Computed values

Q: What does DFT (PBEsol) give for monoclinic MgCdZn₂TeS₃ (Cm)?
A: The aggregate compressional wave velocity VP is 4.505 km/s, the polycrystalline shear wave velocity is 2.238 km/s and the Debye characteristic temperature from elastic data is 261.3 K.

Task: estimate the DFT (LDA) result for tetragonal ZrNiCuSi₂ (I4̄m2) (+1.2% strain applied along the [100] axis).
Answer: cell volume per atom 13 Å³ per atom

Task: estimate the hybrid DFT (HSE06) result for rhombohedral calcium selenide (R3m).
Answer: theoretical band gap Eg 3.2 eV
Measurements on CaSe (NaCl type, Fm-3m) find a band gap of 3.85 eV (single crystal, 2 K, indirect, X conduction band to Γ valence band).

Task: estimate the BEEF-vdW result for tetragonal AgInAl₃ (I4mm).
Answer: cell volume per atom 20 Å³ per atom

Q: What does DFT (r2SCAN) give for monoclinic ordered HgSe₀.₆Te₀.₄ (C2/m)?
A: The cell volume per atom is 26 Å³ per atom.

Task: estimate the DFT (r2SCAN) result for Rh3Zn (P63/mmc).
Answer: phonon-induced electrical resistivity parallel to the basal plane at room temperature 25.40 micro-ohm cm, phonon-induced electrical resistivity in the c direction at room temperature 50.13 micro-ohm cm, electron-phonon coupling constant λ 0.490 and mean free path le of conduction electrons at room temperature 3.844 nm

Q: What does DFT (r2SCAN) give for monoclinic HfTaSi₂O₇ (C2)?
A: The average nearest-neighbor distance at the 6-coordinate Ta site is 2.151 Å.

Q: What does TM give for tetragonal zinc silicate (I4̄2m)?
A: The hole eff. mass (directional harmonic avg.) is 1.711 mₑ.